{"formula": "SrAg2GeS4", "sg": "I222", "xc": "evGW0@r²SCAN", "photon energy at which the absorption coefficient reaches 10 μm⁻¹ [eV]": 3.446, "spectral reflectance at 589 nm [%]": 19.35, "n(589 nm)": 2.570, "extinction coefficient at 589 nm": 0.009, "n(193 nm)": 2.644, "extinction coefficient at 193 nm": 1.449}
{"formula": "Pt3Al", "sg": "P4/mbm, #127", "case": "antimony on the aluminum site, 1 in 8", "xc": "PBEsol", "ΔE_sub [eV]": 1.92}
{"formula": "Cs2AuMnBr6", "sg": "I4/mmm", "case": "(100) surface, 15.4 Å film", "xc": "PBEsol", "electron affinity χ [eV]": 5.11}
{"formula": "Ag4InBi", "sg": "F-43m", "case": "Sn substituting for In, 1 in 4", "xc": "r2SCAN", "lattice parameter a [Å]": 7.955, "average distance from the dopant site to its 16 nearest neighbors [Å]": 3.337, "change in average atomic volume [%]": -0.011}
{"formula": "Cd2Zn4S3Se3", "sg": "Pm, #6", "case": "iodine on the selenium site (site 2 of 3), 1 in 6", "xc": "MACE-MPA-0+D3(BJ) (machine-learned potential)", "ΔE_sub [eV]": 0.63}
{"formula": "SnPb3", "sg": "I-42d", "xc": "MS2", "average volume per atom [Å3/atom]": 29.9}
{"formula": "NbV5", "sg": "P-3m1, #164", "case": "(10-10) surface, 7.4 Å film", "xc": "r2SCAN", "work function φ [eV]": 3.93}
{"formula": "1T-CoSe2", "case": "two-dimensional crystal, 1 layer", "xc": "PBEsol+DMFT", "theoretical band gap [eV]": 0.00, "measured": "bulk CoSe2 (phase not stated): band gap 0 eV (a metal, no gap)"}
{"formula": "Rb2NbCl6", "sg": "Fm-3m, #225", "case": "bismuth on the niobium site, 1 in 4", "xc": "HSE03", "remark": "doubtful: the average over energy may be far from the value at the Fermi level itself, and can even change the other way", "electronic DOS in a window of about ±0.4 eV centered on the Fermi energy [states/eV per atom]": 0.578}
{"formula": "BaYb2NiO5", "case": "(100) slab, about 7 Å thick, with Co for the outermost Ni", "xc": "HSE06", "remark": "doubtful: the run may have ended in a false, metastable or unconverged electronic or spin state; 4f moments left out", "highest spin moment of any atom [Bohr magnetons]": 1.624}
{"formula": "TiPd2", "sg": "I4/mmm", "case": "Cd substituting for Ti, 1 in 9", "xc": "r²SCAN+D3(BJ)-ATM", "electronic DOS in a window of about ±0.4 eV centered on the Fermi energy [states/eV per atom]": 0.585}
{"formula": "Mg6ZnAl", "sg": "P3m1", "xc": "r2SCAN", "lattice parameter a [Å]": 6.162, "c-axis length [Å]": 4.900}
{"formula": "RbSbS2", "sg": "P-1, #2", "case": "neutral antimony self-interstitial, 32-atom cell", "xc": "r2SCAN", "largest atomic shift in the host crystal [Å]": 1.225}
{"formula": "Ca3AgIn2", "sg": "P4/mmm, #123", "case": "(110) surface, 7.8 Å film", "xc": "PBEsol", "surface formation energy [J m-2]": 0.72}
{"formula": "MgLu2TiO6", "sg": "P2_1/c, #14", "xc": "PBEsol", "hole effective mass mh* harmonically averaged over directions [m0]": 1.294, "G_Hill [GPa]": 93.49, "Young's modulus (Voigt–Reuss–Hill average) [GPa]": 238.5, "Poisson's ratio from the Hill-averaged bulk and shear moduli": 0.276, "longitudinal sound speed in the polycrystalline material [km s⁻¹]": 6.170}
{"formula": "IrCo3Ni2", "sg": "P3m1, #156", "case": "(11-20) surface, 6.4 Å film", "xc": "PBEsol", "work function φ [eV]": 4.65}
{"formula": "TaMoO4", "sg": "Cmmm, #65", "case": "(100) surface, 10.4 Å film", "xc": "PBEsol", "work function φ [eV]": 4.18}
{"formula": "Cs2V5O13", "sg": "I4mm", "xc": "SOGGA11", "highest spin moment of any atom [Bohr magnetons]": 0.665}
{"formula": "bridgmanite (MgSiO3)", "sg": "Pnma", "case": "Pt substituting for Mg, 1 in 8", "xc": "r²SCAN+D3(BJ)", "ΔE_sub [eV]": 9.46}
{"formula": "MgSc2O", "sg": "R3m, #160", "case": "(11-20) surface, 9.6 Å film", "xc": "r²SCAN+D3(BJ)", "surface formation energy [J m-2]": 1.39}
{"formula": "BeCd2ZnS4", "sg": "R3m, #160", "xc": "PET-OMat-S (machine-learned potential)", "elastic stiffness coefficient c44 [GPa]": 20.97, "Poisson's ratio from the Hill-averaged bulk and shear moduli": 0.334, "longitudinal sound speed in the polycrystalline material [km s⁻¹]": 4.732, "polycrystalline transverse sound velocity [km s⁻¹]": 2.361, "Debye temperature ΘD from the average sound velocity [K]": 283.3}
{"formula": "Zr3Zn4Se", "sg": "I4/mcm, #140", "case": "sulfur on the selenium site, 1 in 4", "xc": "HSE06", "electronic DOS in a window of about ±0.4 eV centered on the Fermi energy [states/eV per atom]": 0.407}
{"formula": "Ca2MgS3", "sg": "Immm, #71", "xc": "TASK", "theoretical band gap [eV]": 3.97}
{"formula": "CoPtNi2", "sg": "I-4m2, #119", "xc": "r2SCAN", "lattice parameter a [Å]": 3.635, "c-axis length [Å]": 7.241, "mass density [g/cm^3]": 12.89, "mean nearest-neighbour distance [Å]": 2.565, "minimum atomic pair distance r_min [Å]": 2.565}